| formula | symmetry | system | method | remark | result |
|---|---|---|---|---|---|
| CH2CCH adsorbed on Co/Si-terminated CoSi2(110) | - | - | rev-vdW-DF2 | this method missed its lab check | formation energy w.r.t. CH4(g) + H2(g) 3.12 eV |
| gas-phase reaction Ru(tfac)3 → Ru(tfac)2 + tfac | - | tfac: trifluoroacetylacetonato | r2SCAN-D4//PBE0-D3(BJ) | not checked against measurements | DH_298 (bond dissociation enthalpy) 342.1 kJ/mol |
| P at the Σ11 (113)[1-10] symmetric tilt grain boundary in fcc Rh | - | substituting on the most open Rh site, one solute atom per 0.84 nm² | r2SCAN | this method missed its lab check | segregation energy from substitutional solution in bulk rhodium (negative when the solute is bound) -0.03 eV |
| the aqueous cleavage of the Si-O bond of Si(NHSiH3)(OSiH3)(OH)-OSiH3 (a cluster model of silicon oxynitride) by H3PO4 | - | 3 further explicit waters, etchant at 1 mol/L, associative path | ωB97M-V/SMD//B3LYP-D4 | this method missed its lab check | relative electronic energy of the pre-reactive complex (separated reactants set to zero) -33.3 kJ/mol; electronic energy change from the separated reactants to the first intermediate (adduct) -76.2 kJ/mol; electronic energy ΔE of the second TS (transfer of 2 H) measured from the separated reactants -27.0 kJ/mol; electronic energy change on forming the second intermediate (an adduct) from the isolated reactants -28.7 kJ/mol; electronic energy of TS3 (Si-O bond cleavage) relative to the separated reactants -21.5 kJ/mol; relative electronic energy of the product complex (separated reactants set to zero) -43.7 kJ/mol |
| (10-10) surface of AlN with one NH2 group bound to each outermost aluminum atom and one hydrogen atom to each outermost nitrogen atom | - | surface Al atom (bonded to 4 N; 1.7 Å below the surface's top heavy atom; one of 6 alike) | PBEsol ΔSCF on r2SCAN+rVV10 geometries | its lab check passed, but had no case like this | Al 2p3/2 chemical shift referenced to the substrate's own Al 2p3/2 line 0.04 eV |
| amorphous InGaZnO4 of low density (5.24 g/cm³) | - | Zn atom (neighbours O at 1.85, 1.92, 2.02 and 2.19 Å; nearest metal Zn at 2.76 Å; 2.3 Å from the defect) at an O vacancy (charge +2; the missing O was bonded to 2 In and 2 Zn; nearest metals In at 2.0 Å, Zn at 2.2 Å, Zn at 2.3 Å, Ga at 3.4 Å and Ga at 3.8 Å) | HSE06 on r2SCAN geometries | such values missed their lab check; a learned potential made the glass; includes a lasting rearrangement of the glass; the sign means little, as η is near 1 | ⁶⁷Zn quadrupole coupling C_Q (eQV_zz/h) -33.0 MHz; electric field gradient asymmetry parameter 0.88 |
| NH2N(a) → NH2(a) + N(a) on the Ir(211) facet | - | - | rev-vdW-DF2 | not checked against measurements | reaction energy with each species adsorbed separately -1.56 eV |
| the reaction iPr-dad* → CH3CH(CH2)NCHCHNCH(CH3)CH3* + H* on Ni-terminated δ-Ni2Si(100) (axes b < a < c) | - | iPr-dad: 1,4-diisopropyl-1,4-diazabutadiene | RPBE//rev-vdW-DF2 | - | forward activation barrier from the adsorbed reactant 1.18 eV; apparent activation energy relative to the gas-phase reactant 0.83 eV |
| gaseous AuF2 | - | name: gold difluoride | ωB97X-D3(BJ) | - | Hirshfeld charge of the gold atom 0.60 e; Hirshfeld partial charge on each fluorine atom -0.30 e; spin population (Hirshfeld) of the gold atom 0.69; Hirshfeld ρ_s per F atom 0.15 |
| Ti5Si3 (pentatitanium trisilicide) | P63/mcm | W(i) diffusion | optB86b-vdW on r2SCAN geometries | not checked against measurements | E_m along [001] 0.86 eV; migration barrier in all three dimensions 3.04 eV; solution energy at the highest saddle point, relative to bulk W 3.59 eV; relative energy of the true interstitial configuration, referenced to the most stable configuration with the atom on a host site 0.32 eV; E_m for the direct interstitial mechanism, solute never residing on a host site 0.54 eV |
| Sc3Ni4Ge4 | Immm | relaxed using the r2SCAN functional, a the shortest axis and c the longest | HSE06 | - | ρ₀λ product along a (constant mean free path approximation) 19.0 ×10⁻¹⁶ Ω m²; resistivity–mean free path product for transport along b, constant-λ approximation 36.5 ×10⁻¹⁶ Ω m²; product of bulk resistivity and electron mean free path for current along c, with constant mean free path 33.6 ×10⁻¹⁶ Ω m²; resistivity-mean free path product ρλ in the constant-λ approximation (from the orientationally averaged conductivity) 27.3 ×10⁻¹⁶ Ω m² |
| gas-phase dissociative ionization e⁻ + iPr-amd → CH3CHNC(CH3)NCH(CH3)2⁺ + CH3 + 2 e⁻ | - | parent molecule: the neutral radical of the N,N'-diisopropylacetamidinato ligand | r2SCAN-D4//ωB97X-D3(BJ) | not checked against measurements | reaction threshold energy from thermochemistry at 0 K 8.71 eV |
| noncentrosymmetric orthorhombic Pca2₁ polymorph of Hf0.5Zr0.5O2 | - | film orientation (111), -2% biaxial strain, Hf16Zr16O64 simulation cell, one quasi-random structure | r2SCAN | not checked against measurements | lattice parameter a 5.216 Å; lattice constant b 5.017 Å; lattice constant c 5.047 Å |
| Cu(acac) adsorbed on Al-terminated θ-CuAl2(001) precovered with 10.9 O per nm² | - | 1.83 nm² cell, acac: acetylacetonate | rev-vdW-DF2 | the surface itself rearranges; a bond is so stretched that an adsorbate may be little more than its pieces; the layer rearranges into a higher form than its reference, and a lower one may exist; an adsorbed state may be short-lived; the layer has a lower arrangement that the search missed | shortest adsorbate-to-substrate Cu–Al bond distance 2.37 Å; d_min(Cu_ads-Cu_surf) 2.50 Å; shortest adsorbate-to-substrate C–Al bond distance 2.04 Å; shortest adsorbate-to-substrate O–Al bond distance 1.78 Å; longest carbon-carbon bond length in the adsorbate 1.53 Å; max. C-O bond length (adsorbate) 1.51 Å |
| gas-phase reaction CoCp(CO)(N2) → CoCp(N2) + CO | - | - | r2SCAN-D4//PBE0-D3(BJ) | this method missed its lab check; a ground state's spin is unsure | DH_298 (bond dissociation enthalpy) 173.4 kJ/mol |
| substitutional Si at a site 1.9 Å below the Pd(100) surface | - | - | rev-vdW-DF2 | - | z(Si) − z(top atoms of clean surface) -1.81 Å; off-site displacement of Si 0.13 Å; shortest Si–Pd distance 2.59 Å; net charge on silicon (Bader partitioning) 0.78 e; maximal displacement magnitude among host atoms 0.07 Å |
| amorphous phase of In-Ga-Zn-O with 1:1:4 cation stoichiometry | - | Ga atom (bonded to 4 O; 2.97 Å from the defect) at an O vacancy (charge +2; the missing O was bonded to 2 Ga and 1 Zn; nearest metals Zn at 2.6 Å, Ga at 3.0 Å, Zn at 3.1 Å, Ga at 3.1 Å and In at 3.1 Å) | r2SCAN | such values missed their lab check; a learned potential made the glass; includes a lasting rearrangement of the glass | ⁷¹Ga quadrupolar coupling constant C_Q 19.1 MHz; electric field gradient asymmetry parameter 0.27 |
| tetragonal germanium dioxide | - | Ga(Ge) center, direction-averaged, defect charge -1, carrier-phonon scattering not included | r2SCAN + T-matrix and Boltzmann transport | this method missed its lab check on dopants that give free carriers; the defect's scattering is probably a little low | defect concentration for a 10% reduction in lattice thermal conductivity at 300 K 3.2e+20 cm^-3 |
| amorphous Ga-Zn-O with Ga:Zn = 1:5 | - | Zn atom (bonded to 4 O; 3.88 Å from the defect) at an O vacancy (charge +2; the missing O was bonded to 1 Ga and 3 Zn; nearest metals Zn at 2.3 Å, Zn at 2.4 Å, Ga at 2.7 Å, Zn at 2.7 Å and Zn at 3.2 Å) | r2SCAN | such values missed their lab check; a learned potential made the glass | ⁶⁷Zn quadrupole coupling C_Q (eQV_zz/h) -21.6 MHz; electric field gradient asymmetry parameter 0.30 |
| 3C-SiC | F-43m | Co on C's site, charge +1, Co relaxed off the site, like an interstitial beside a vacancy, no free-carrier scattering, 1e20 defects/cm³ | HSE06 (partly with r2SCAN force constants) + T-matrix and Boltzmann transport | the same calculation in r2SCAN missed its lab check on dopants that give free carriers; the defect's scattering is probably a little low; may not be converged in the phonon mesh; from a small supercell, whose images affect the defect strongly; rough, as a distortion around the defect is nearly unstable | drop in κ_lat at T = 300 K 71 %; 300 K thermal resistivity rise due to defects 4.5 m K/kW |
| gas-phase reaction ZnCl2 + H2O → ZnCl(OH) + HCl | - | - | ωB97M-V | - | magnitude of the imaginary vibrational frequency at the first-order saddle point 297 1/cm; breaking O-H bond length in the transition state 1.510 Å; breaking Zn-Cl bond length in the transition state 2.613 Å; transition-state Cl-H bond length (bond being formed) 1.381 Å; transition-state Zn-O bond length (bond being formed) 1.829 Å |
| aqueous-phase reaction of HF2⁻ and NH4⁺ with the silicon cluster model SiH2(SiH3)-SiH3 that breaks the Si–Si bond | - | 3 extra explicit H2O, [preassociated etchant] = 1 M, associative mechanism | ωB97M-V/SMD//B3LYP-D4 | this method missed its lab check | gas-phase electronic energy term in the Gibbs free energy barrier ΔG‡ at 25 °C 67.0 kJ/mol; implicit solvation contribution to the free energy barrier at 25 °C -15.2 kJ/mol; ΔZPE‡ at 25 °C 3.4 kJ/mol; thermal enthalpy part of the Gibbs energy barrier at 25 °C 4.0 kJ/mol; activation entropy term −TΔS‡ at 25 °C 42.2 kJ/mol |
| Ti3B4 | Immm | relaxed using the r2SCAN functional, a the shortest axis and c the longest | r2SCAN + Boltzmann transport with a constant mean free path | not checked against measurements | relative resistivity change in a transverse magnetic field (orbital effect, averaged over three axes, B times mean free path of 100 T nm) 1.3 %; relative resistivity change in a transverse magnetic field (orbital effect, averaged over three axes, B times mean free path of 1000 T nm) 35 %; ordinary (orbital) longitudinal magnetoresistance averaged over three axes at a field–mean-free-path product of 100 T nm 0.45 %; ordinary (orbital) longitudinal magnetoresistance averaged over three axes at a field–mean-free-path product of 1000 T nm 11 % |
| Zn + Au system (two neutral atoms in free space) | - | lowest-lying state found, measured from the free-atom dissociation limit | scalar-relativistic PBE0 | not checked against measurements | pair potential V(r) at r = 0.8 Å 484.7 eV; pair potential V(r) at r = 0.9 Å 297.0 eV; pair potential V(r) at r = 1 Å 186.8 eV; pair potential V(r) at r = 1.1 Å 119.3 eV; pair potential V(r) at r = 1.2 Å 75.98 eV; pair potential V(r) at r = 1.3 Å 48.06 eV |